Simulation summary

Compound & Space group & Case & Method & Remark & Result \\
\hline
Mg-substituted SrZrO$_3$ perovskite (1 Mg replacing Zr, 1 O vacancy, 8-f.u. cell) & - & lowest arrangement found, stress-free, space group P1, pseudocubic axes a ≤ b ≤ c & PBEsol on r2SCAN+rVV10 geometries & not checked against measurements & mean Sr Born charge Z* parallel to a 2.52 e; mean Born charge of strontium in the b direction 2.45 e; average c-axis Born charge of strontium 2.49 e; mean Zr Born charge Z* parallel to a 5.51 e; mean Born charge of zirconium in the b direction 5.66 e; average c-axis Born charge of zirconium 5.64 e \\
α-quartz silicon dioxide & P3$_2$21, #154 & F$_{\mathrm{i}}$-S$_{\mathrm{O}}$ pair, charge 0, spin 1/2, about C1 symmetry, nucleus: O with 2 Si at 1.61 to 1.62 Å, 2.88 Å from the atom with the most spin & r2SCAN on HSE06 geometries & in a test radical the isotropic part was over 25% off the all-electron value & ¹⁷O isotropic hyperfine coupling constant -16.4 MHz; ¹⁷O dipolar hyperfine coupling T (A∥ = a$_{iso}$ + 2T) -4.24 MHz \\
freestanding (001)-oriented ZrO$_2$ thin film 6 cation layers thick, cut from the ferroelectric orthorhombic Pca2_1 phase & - & polar axis c, 1×2 cell, with 2 × (OH⁻ added on the positive face and H⁺ added on the negative face), doped with 1 La for Zr and 1 F for O per 53 Å² cell, dopants in the outermost cation layer at the polarization's negative face & r2SCAN on r2SCAN+rVV10 geometries & the same calculation in r2SCAN+rVV10 missed its lab check; includes a rearrangement of a face with the dopants in the middle & dopant segregation energy (mid-film reference, negative when segregation is favored) -1.594 eV per La \\
Mo-site La in free-standing 2H-MoTe$_2$ single layer & - & - & r2SCAN+rVV10 & such values missed their lab check & (-1/-2) charge transition level above the VBM 1.20 eV; (-1/-2) charge transition level below the CBM -0.02 eV; absolute (-1/-2) transition level (vacuum level = 0) -3.88 eV \\
LiTaO3 & R3c & cleavage through a sheet of interstitial H in the (01-12) plane, LiNbO3-type structure, 7.12 H per nm² or 2 per primitive cell of the plane, neutral cell, cut between atomic planes 1.03 Å apart, with Li outermost on one side and O on the other & r2SCAN & may depend on the slab's thickness; on a k-mesh that may miss the band edges & computed energy gap E$_g$ after rigid separation to a large distance 2.11 eV \\
bare Re(0001) & - & ordered monolayer of the carboxylic acid C13H26O2 (R-COOH → RCOO* + ½ H2, R = dodecyl), 3.81 molecules per nm², 1 per cell & rev-vdW-DF2 & this kind of calculation missed its lab check & adlayer thickness from the outermost atom of the uncoated surface to that of the adsorbates, disregarding hydrogen 12.8 Å \\
the gas-phase ligand exchange SiH(CH3)3 + SiH3N(CH3)2 → SiH(CH3)2(N(CH3)2) + SiH3CH3 & - & - & PW6B95-D3(BJ)//ωB97X-D3(BJ) & not checked against measurements & enthalpy barrier at 298 K with respect to the free reactants on the singlet potential energy surface 182.0 kJ mol⁻¹ \\
sapphire (aluminium oxide) & - & point defect Cr$_{\mathrm{Al}}$, charge -1, 4 unpaired electrons & r2SCAN & - & shortest Cr–O interatomic distance 1.96 Å; Cr–O stretching force constant for the nearest O atom 10.2 eV/Å²; chromium–oxygen separation for the 2nd to 3rd closest neighbouring oxygen atoms 2.02 Å; radial force constant k$_r$ between Cr and each of the 2nd to 3rd closest neighbouring O atoms 6.9 eV/Å²; separation between chromium and its 4th closest neighboring oxygen atom 2.06 Å; Cr–O stretching force constant for the 4th nearest O atom 4.6 eV/Å² \\
vanadium mononitride (VN) & P-6m2, #187 & Ti diffusion by exchange with a vacancy, on V's site, paired with a vacancy of V & RPBE on r2SCAN geometries & not checked against measurements & vacancy–solute binding energy, positive for attraction 0.33 eV \\
hafnium zirconate (HfZrO$_4$) & Pc, #7 & point defect Sc$_{\mathrm{Hf}}$, net spin 1 μB at charge 0 and 0 μB at charge -1 & r2SCAN & the same atoms are lower as another defect & ΔQ (0/-1) 2.11 amu^½ Å; largest single-atom relaxation between charge states 0 and -1 0.12 Å \\
gaseous SrBr2 & - & name: strontium dibromide & G0W0@ωB97X-D3(BJ)//ωB97X-D3(BJ) & not checked against measurements & BE of occupied level 2 (levels counted from the highest, degeneracies grouped) 10.2 eV; BE of occupied level 3 (levels counted from the highest, degeneracies grouped) 11.1 eV; BE of occupied level 4 (levels counted from the highest, degeneracies grouped) 22.3 eV \\
Si diffusion along the Σ11 (113)[1-10] symmetric tilt grain boundary in fcc Ir & - & - & PBEsol & the same calculation in r2SCAN missed its lab check & segregation energy, E$_{seg}$, with respect to the most stable bulk site in Ir (negative for attraction) -0.54 eV \\
F at the Σ3 (111)[1-10] symmetric tilt grain boundary in fcc Al & - & one solute atom per 0.83 nm² & PBEsol & only its sign in r2SCAN was checked against measurements & Rice-Wang change in work of separation per solute atom, solute at its most stable site on either fracture surface (negative if embrittling) -1.53 eV \\
the reaction Al(CH3CH(CH2)CH3)Cl* → AlCl* + CH3CH(CH2)CH3* on Al/Ru-terminated RuAl(110) & - & - & harmonic transition-state theory on optB88-vdW//rev-vdW-DF2 & the same calculation in rev-vdW-DF2 missed its lab check on barriers & log10 k$_f$(200 °C) in s⁻¹ 8.6; log10 k$_f$(300 °C) in s⁻¹ 9.2; log10 k$_f$(400 °C) in s⁻¹ 9.7; log10(k$_{rev}$/s⁻¹) at 300 °C, per site at unit coverages 9.1 \\
InP & F-43m & recoiling In atom, bonded to 4 P, 144-atom cell at 0 K, kicked along [-1 -0.72 0.65], 11° from pointing at a bonded neighbour, on a line that passes 0.5 Å from the P atom 2.5 Å ahead, one trajectory after a recoil of 17.2 eV & r2SCAN molecular dynamics & - & distance between the recoiling atom and its original site 834.49 fs into the recoil 1.05 Å \\
product complex of the gas-phase silylation MnCp2 + SiH4 → Mn(SiH3)Cp + CpH & - & sextet & ωB97X-D3(BJ) & - & Mn–C distance (bond broken in the reaction) 2.76 Å; MBO of the Mn–C bond that breaks in the reaction 0.34; H–Si distance (bond broken in the reaction) 2.71 Å; MBO of the H–Si bond that breaks in the reaction 0.00; Mn-Si bond distance (bond that forms during the reaction) 2.51 Å; Mn-Si Mayer bond order (bond formed by the reaction) 0.90 \\
β-Si$_3$N$_4$(0001) with a mixed termination of 6.0 NH and 6.0 Cl per nm² & - & etch step (*N)2(*NH)SiCl + H2O(g) → (*N)2SiCl(OH)···*NH2 (H2O adding across the Si-N back bond (to *NH)), 1.50 nm² cell & HSE06-D3(BJ)//r2SCAN+rVV10 & not checked against measurements & E$_{ads}$ = E(surface + reactant) − E(surface) − E(reactant) -0.16 eV; ΔE$_r$ for the best of the sites examined (separated reactants to product) 1.53 eV \\
antipolar orthorhombic (Pbca) HfO2 with Y on 6.25% of the cation sites and P on 6.25% of the cation sites & - & stress-free, one quasi-random Hf28Y2P2O64 cell & HSE06 on r2SCAN+rVV10 geometries & not checked against measurements & ΔE$_{HOMO}$ relative to the polar Pca2_1 phase, aligned at the anions 0.25 eV; lowest unoccupied level relative to that of the polar Pca21 phase, aligned at the anions -0.11 eV \\
amorphous ternary oxide containing gallium and zinc in a mole ratio of 2 to 1 & - & Ga atom (bonded to 4 O; 2.49 Å from the defect) at interstitial H (charge +1; as a hydroxyl; nearest metals Ga at 2.3 Å, Ga at 2.5 Å, Ga at 2.5 Å, Ga at 2.7 Å and Zn at 2.8 Å) & r2SCAN & such values missed their lab check; a learned potential made the glass; includes a lasting rearrangement of the glass & gallium-71 quadrupolar coupling C_Q 6.5 MHz; EFG asymmetry parameter η 0.36 \\
diamond cubic Si & Fd-3m & Ga on Si's site next to interstitial Cr, charge 0, spin 5/2, about C3v symmetry, nucleus: Si with 4 Si at 2.35 to 2.36 Å, 4.55 Å from the atom with the most spin, mean of 3 alike & DD-PBE0 on HSE06 geometries & - & net unpaired spin inside the atomic Voronoi polyhedron 0.010 electrons \\
In-Ga-Zn oxide (amorphous, 3:1:1 metal atomic ratio) & - & In atom (bonded to 5 O at 2.03 to 2.35 Å) (the lower in coupling of 2 such), defect-free, quenched sample 7 & r2SCAN & such values missed their lab check, which had only other elements; a learned potential made the glass & C_Q (e²qQ/h) of ¹¹⁵In -249 MHz; EFG asymmetry parameter η 0.21 \\
gallium(III) nitride (GaN) & - & N$_{\mathrm{i}}$-Ge$_{\mathrm{Ga}}$ pair, net spin 1 μB at charge +1 and 0 μB at charge 0 & HISS + one-dimensional multiphonon theory with HSE06 coupling & other routes probably dominate; such values missed their lab check badly, and real capture can be far faster & direct nonradiative multiphonon electron capture cross section at T = 300 K, initial charge state +1 2.2e-20 cm² \\
non-polar orthorhombic (Pbcn) HfO2 with Al on 6.25% of the cation sites and Mo on 3.12% of the cation sites & - & stress-free, one quasi-random Hf29Al2MoO64 cell & HSE06 on r2SCAN+rVV10 geometries & not checked against measurements & computed band gap E$_g$ (counting any defect levels) 3.5 eV \\
zincblende zinc(II) sulfide & F-43m, #216 & H$_{\mathrm{i}}$-H$_{\mathrm{i}}$ pair, charge 0, D2d symmetry & PBEsol at r2SCAN's lattice & - & length of the defect's H-H bond from a single-k-point calculation in a supercell of 64 sites 0.771 Å \\